Calculated properties

KLi6AsO6 (space group R-3m)
functional: DFT-PBEsol
long-wavelength refractive index (mean over directions): 1.816
birefringence (extraordinary less ordinary index): 0.004

trigonal LaSnSbO₆ (space group No. 149)
functional: DFT-PBEsol
long-wavelength refractive index (mean over directions): 2.012
birefringence (extraordinary less ordinary index): -0.088

LiNbO3-type MgSiO₃
functional: DFT-PBEsol
long-wavelength refractive index (mean over directions): 1.831
birefringence (extraordinary less ordinary index): 0.008
observed: MgSiO3 (enstatite, Pbca): size of the birefringence 0.009 (single crystal, at 589 nm, natural gem mineral); MgSiO3 (phase not stated): refractive index 1.65 (at 589 nm)

GaNbO4 (space group I-4m2)
functional: DFT-PBEsol
long-wavelength refractive index (mean over directions): 2.330
birefringence (extraordinary less ordinary index): -0.021

YGe2NbO8 (space group I-4m2)
functional: DFT-PBEsol
long-wavelength refractive index (mean over directions): 2.199
birefringence (extraordinary less ordinary index): 0.150

half-Heusler TiCoAs
functional: DFT-PBEsol
long-wavelength refractive index (mean over directions): 4.356
birefringence (extraordinary less ordinary index): 0.000

trigonal HgAlSI (space group No. 156)
functional: SOGGA
remark: doubtful
long-wavelength refractive index (mean over directions): 2.545

orthorhombic ordered Sn₀.₂₅Si₀.₇₅O₂ (space group No. 47)
functional: DFT-PBEsol
long-wavelength refractive index (mean over directions): 1.938

rhombohedral BeCd₂Zn₅S₈ (space group No. 160)
functional: DFT-PBEsol
long-wavelength refractive index (mean over directions): 2.474

tetragonal Cs₂PbBr₂At₂ (space group No. 139), under an applied pressure of 1.5 GPa
functional: DFT-r2SCAN
remark: doubtful: two programs disagree under PBEsol
long-wavelength refractive index (mean over directions): 2.035

orthorhombic GeSn₂SiO₈ (space group No. 35)
functional: DFT-PBEsol
long-wavelength refractive index (mean over directions): 2.081

tetragonal ordered AlP₀.₇₅As₀.₂₅ (space group No. 121)
functional: DFT-PBEsol
long-wavelength refractive index (mean over directions): 2.936

trigonal GaAl₅N₆ (space group No. 157)
functional: DFT-PBEsol
long-wavelength refractive index (mean over directions): 2.178
birefringence (extraordinary less ordinary index): 0.048

tetragonal NaBeP (space group No. 129)
functional: DFT-PBEsol
long-wavelength refractive index (mean over directions): 2.750

RbScO2 (space group P4/nmm)
functional: DFT-PBEsol
long-wavelength refractive index (mean over directions): 1.834
birefringence (extraordinary less ordinary index): 0.049

monoclinic ordered AlP₀.₂₅As₀.₇₅ (space group No. 6)
functional: DFT-PBEsol
long-wavelength refractive index (mean over directions): 3.045